DFT results

formula & system & functional & minimum interatomic separation between Pt and C [Å] & minimum interatomic separation between Pt and H [Å] \\
\hline
gaseous Pt(MeCp)HMe2⁻ & doublet, rearranged, anion of: hydridodimethyl(methylcyclopentadienyl)platinum & ωB97X-D3(BJ) & 2.082 & 1.615 \\